First-principles data

[HSE03] TiTaNbRu3 (P4mm): mean density of states in a window of roughly ±0.2 eV centred on E_F = 0.626 states/eV per atom
[WC] CdZn3Sn2O8 (R-3m), neutral Cd-on-Sn antisite, 28-atom cell (remark: doubtful: a missing or small moment may come from starting with too little spin, or none): calculated widest DOS gap near the Fermi level E_F = 0.530 eV, calculated E_LUMO − E_HOMO = 0.000 eV
[PBEsol] O6Pt2RhZn (Cmmm), Pd dopant on a Pt site, 1 in 6: substitution energy E_sub = 0.2 eV
[PET-OMat-S (machine-learned potential)] Ga4NP3 (P3m1), (11-20) surface, 9.2 Å film: E_surf = 0.4 J/m2